Formula & Symmetry & Case & Theory & Remark & Ionization potential (IP) [eV] & observed \\
\hline
Se1 Te1 W1 & P63mc & nanosheet, thickness 1 layer & HSE06@PBE & doubtful & 5.45 & - \\
γ-tellurium(IV) oxide & - & (0 1 0) face, 5.1 Å thick layer & PBEsol & - & 5.94 & - \\
zirconium(IV) silicate (ZrSiO4) & F-43m & (1 1 0) face, 11.7 Å thick layer & r2SCAN & - & 5.66 & - \\
Ga1 In2 Se3 & Cm & nanosheet, thickness 1 layer & PBE+D3(BJ) & - & 5.92 & - \\
cubic scandium(III) nitride & - & (1 1 0) face, 6.4 Å thick layer & LDA & - & 3.88 & - \\
Mo1 Se1 Te1 & P-3m1 & nanosheet, 4L & HSE06@PBE & - & 4.29 & - \\
Ga3 In3 Se4 Te2 & - & nanosheet & PBE0@PBE & - & 6.37 & - \\
Al1 Ga1 O3 & R3c & (11-20) face, 9.8 Å thick layer & vdW-DF & - & 7.19 & - \\
calcium fluoride hydride (CaHF) & F-43m & (1 1 0) face, 5.8 Å thick layer & PBE & - & 4.65 & - \\
Bi4 Ge1 Sn1 Te8 & P-1 & nanosheet, 2L & HSE06@PBE & - & 5.15 & - \\
gamma-gallium monoselenide & R3m & nanosheet, 4L & HSE06@PBE & doubtful & 5.54 & GaSe (phase not stated): ionisation energy = 5.4 eV \\
rock-salt lead monotelluride & Fm-3m & (0 0 1) face, 6.6 Å thick layer & RPBE & - & 4.47 & PbTe (Fm-3m): ionisation energy = 5 eV (photoemission threshold) \\